crystal, symmetry, case, functional, remark, result
Bi2TeSe, P3m1, "+2.25% biaxial strain in the (0001) plane, other dimensions held", revPBE+D3(BJ), -, "strain energy per atom 10.01 meV atom⁻¹; average in-plane normal stress (+ tensile, − compressive) 2.232 GPa"
Si2N2O, Cmc21, uniaxially strained by +2% along [001], r2SCAN, -, "strain energy per atom 4.598 meV atom⁻¹; σ (uniaxial, tension positive) 6.582 GPa"
GaAl, R-3m, (0001) plane strained biaxially by -1%, PBE+D4, "doubtful: the k-mesh, or the interpolation on it, may be too coarse", "strain energy per atom 1.510 meV atom⁻¹; average in-plane normal stress (+ tensile, − compressive) -1.439 GPa"
Nb2CN, C2/m, "(001) in-plane biaxial strain of -4.5%, no out-of-plane cell relaxation", PET-OMat-S (machine-learned potential), -, "strain energy per atom 115.2 meV atom⁻¹; average in-plane normal stress (+ tensile, − compressive) -41.13 GPa"
Ge2As2Te5, P-3m1, +1.5% uniaxial strain along [11-20], rev-vdW-DF2, -, "strain energy per atom 1.305 meV atom⁻¹; σ (uniaxial, tension positive) 1.027 GPa"
SnPtS2Se2, -, "free-standing 2D crystal, +2.4% in-plane biaxial strain", PET-MAD-S 1.6 (machine-learned potential), -, "strain energy per atom 13.26 meV atom⁻¹; average in-plane stress σ2D (+ tensile, − compressive) 2.148 N/m"
wurtzite ZnSe, P63mc, +1% biaxial strain in the (0001) plane, PBE+rVV10L, doubtful: it includes the strain energy of another functional's geometry, strain energy per atom -3.217 meV atom⁻¹
ZnIn2Se4, I-4, +1.5% biaxial strain in the (001) plane, PET-OMAD-S (machine-learned potential), -, "strain energy per atom 1.677 meV atom⁻¹; average in-plane normal stress (+ tensile, − compressive) 0.662 GPa"
CoNi2GeSi2, Pm, (001) plane strained biaxially by -1.5%, PET-OMat-S (machine-learned potential), -, "strain energy per atom 3.242 meV atom⁻¹; average in-plane normal stress (+ tensile, − compressive) -2.936 GPa"
WTiMoS6, -, "free-standing 2D crystal, +1% in-plane uniaxial strain perpendicular to the shortest lattice vector, other dimensions fixed", GFN1-xTB (tight binding), -, strain energy per atom 0.875 meV atom⁻¹; 2D uniaxial stress σ (positive in tension) 0.696 N/m
GaAlO3, R-3, (0001) plane strained biaxially by +0.75%, PBE, -, "strain energy per atom 1.435 meV atom⁻¹; average in-plane normal stress (+ tensile, − compressive) 3.548 GPa"
CoPt7Ni6, C2/m, uniaxially strained by +1% along [001], MACE-MPA-0 (machine-learned potential), -, "strain energy per atom 0.821 meV atom⁻¹; σ (uniaxial, tension positive) 1.970 GPa"
Cd2ZnS3, C2, +1% biaxial strain in the (001) plane, Stillinger-Weber (force field), -, "strain energy per atom 1.651 meV atom⁻¹; average in-plane normal stress (+ tensile, − compressive) 1.144 GPa"
HgZnTe2, P-4m2, uniaxially strained by -3% along [001], PET-OMat-S (machine-learned potential), -, "strain energy per atom 2.396 meV atom⁻¹; σ (uniaxial, tension positive) -0.762 GPa"
Ti4Si3Ge, Fmmm, -2.4% uniaxial strain along [001], MACE-MPA-0 (machine-learned potential), -, "strain energy per atom 1.363 meV atom⁻¹; σ (uniaxial, tension positive) -1.109 GPa"
Co3Pt2Si10, I4/mmm, (100) plane strained biaxially by -1%, PET-OMat-S (machine-learned potential), -, "strain energy per atom 2.254 meV atom⁻¹; average in-plane normal stress (+ tensile, − compressive) -2.558 GPa"